Computed values

We ran r2SCAN meta-GGA on Ru$_{3}$Nb$_{2}$Mn$_{3}$ in Cmmm, No. 65 and found that its magnetic moment is 1.40 Bohr magnetons per atom.